Computed values

Compound & Space group & Case & Method & Remark & Result \\
\hline
Nb$_3$S$_4$ & #176 & C incorporated on the S sublattice (4-fold site), doped with 12.5% carbon & r2SCAN & - & lattice constant a 9.684 Å; c-axis lattice parameter 3.388 Å; mean distance between the dopant and its 4 nearest neighbours 2.201 Å; volume change per atom -2.007 % \\
PdPbF$_6$ & #166 & - & HSE06 & - & calculated max. energy gap near E$_F$ 3.210 eV; calculated energy gap between occupied and unoccupied states 3.210 eV \\
Y4Ge2N & I4/mmm & (001) surface, 15.1 Å film & r²SCAN+rVV10 & - & electronic DOS in a window of about ±0.2 eV centered on the Fermi energy 0.598 states/eV per atom \\
In$_7$AlP$_7$As & #6 & neutral In vacancy (site 4 of 7), 32-site supercell & DSH & doubtful & total spin moment per cell 0.500 Bohr magnetons; largest atomic spin magnetic moment 0.309 Bohr magnetons \\